Computed values

Within r2SCAN meta-GGA, neutral tellurium on the selenium site (site 2 of 2) in Se5TeZn6 in P31m (supercell size: 36 atoms) is found to have an avg. 1NN radial relaxation around the defect (+ outward, − inward) of 0.130 angstrom and a displacement d_max of the most displaced host atom of 0.137 angstrom.

A neutral Ni-on-Fe antisite (site 2 of 6) in Fe6CoPtNi4 in Cm (36-atom cell) was studied in r2SCAN meta-GGA, where its avg. 1NN radial relaxation around the defect (+ outward, − inward) equals -0.032 angstrom and its displacement d_max of the most displaced host atom equals 0.067 angstrom.

A neutral vacant silicon site (4-fold site) in strontium copper silicide SrCuSi3 in I4mm (supercell size: 25 atoms) was studied in r2SCAN meta-GGA, where its avg. 1NN radial relaxation around the defect (+ outward, − inward) equals 0.087 angstrom and its displacement d_max of the most displaced host atom equals 0.156 angstrom.

Within r2SCAN meta-GGA, a neutral vacant palladium site in platinum palladium antimonide Pt9Pd2Sb in P4/mmm (supercell size: 24 atoms) is found to have an avg. 1NN radial relaxation around the defect (+ outward, − inward) of -0.051 angstrom and a displacement d_max of the most displaced host atom of 0.082 angstrom.

Within r2SCAN meta-GGA, a neutral vacant germanium site (site 6 of 6) in ordered Sn0.125Ge0.75Si0.125 in R3m (supercell size: 32 atoms) is found to have an avg. 1NN radial relaxation around the defect (+ outward, − inward) of -0.098 angstrom and a displacement d_max of the most displaced host atom of 0.522 angstrom.

A neutral vacant indium site (site 2 of 2) in ordered In0.75Ga0.25N in P-4m2 (supercell size: 32 atoms) was studied in r2SCAN meta-GGA, where its avg. 1NN radial relaxation around the defect (+ outward, − inward) equals 0.217 angstrom and its displacement d_max of the most displaced host atom equals 0.219 angstrom.

Within r2SCAN meta-GGA, a neutral La vacancy in LaYOs4 in F-43m (48-atom cell) is found to have an avg. 1NN radial relaxation around the defect (+ outward, − inward) of -0.114 angstrom and a displacement d_max of the most displaced host atom of 0.173 angstrom.

Neutral tungsten on the tantalum site in Ta-W-Mo compound TaW4Mo in P-3m1 (supercell size: 36 atoms) was studied in r2SCAN meta-GGA, where its avg. 1NN radial relaxation around the defect (+ outward, − inward) equals -0.018 angstrom and its displacement d_max of the most displaced host atom equals 0.018 angstrom.

Within r2SCAN meta-GGA, a neutral vacant aluminum site in indium gallium aluminum nitride In2GaAl2N5 in I-4m2 (supercell size: 50 atoms) is found to have an avg. 1NN radial relaxation around the defect (+ outward, − inward) of 0.353 angstrom and a displacement d_max of the most displaced host atom of 0.371 angstrom.

A neutral vacant palladium site in cobalt palladium antimonide CoPdSb2 in P-3m1 (supercell size: 36 atoms) was studied in GGA-PBEsol, where its avg. 1NN radial relaxation around the defect (+ outward, − inward) equals -0.048 angstrom and its displacement d_max of the most displaced host atom equals 0.057 angstrom.

A neutral vacant scandium site (5-fold site) in scandium sulfide Sc2S in P4/nmm (supercell size: 24 atoms) was studied in r2SCAN meta-GGA, where its avg. 1NN radial relaxation around the defect (+ outward, − inward) equals -0.008 angstrom and its displacement d_max of the most displaced host atom equals 0.090 angstrom.

Within r2SCAN meta-GGA, a neutral vacant zinc site (next to 2 Se and 2 Te) in ordered ZnSe0.75Te0.25 in Amm2 (supercell size: 32 atoms) is found to have an avg. 1NN radial relaxation around the defect (+ outward, − inward) of -0.163 angstrom and a displacement d_max of the most displaced host atom of 0.226 angstrom.

Neutral zinc on the iridium site in Zr-Ir-Zn compound ZrIr2Zn in Fm-3m (supercell size: 32 atoms) was studied in r2SCAN meta-GGA, where its avg. 1NN radial relaxation around the defect (+ outward, − inward) equals -0.002 angstrom and its displacement d_max of the most displaced host atom equals 0.018 angstrom.

Within r2SCAN meta-GGA, a neutral vacant aluminum site (site 1 of 3) in Al3As2B3P4 in Cm (supercell size: 48 atoms) is found to have an avg. 1NN radial relaxation around the defect (+ outward, − inward) of -0.266 angstrom and a displacement d_max of the most displaced host atom of 0.639 angstrom.

Within r2SCAN meta-GGA, a neutral vacant vanadium site in vanadium palladium sulfide VPdS2 in P-6m2 (supercell size: 36 atoms) is found to have an avg. 1NN radial relaxation around the defect (+ outward, − inward) of 0.017 angstrom and a displacement d_max of the most displaced host atom of 0.287 angstrom.

A neutral vacant lead site (next to 4 Se and 2 Te) in Mg2Pb2Se3Te in P1 (supercell size: 32 atoms) was studied in r2SCAN meta-GGA, where its avg. 1NN radial relaxation around the defect (+ outward, − inward) equals 0.059 angstrom and its displacement d_max of the most displaced host atom equals 0.161 angstrom.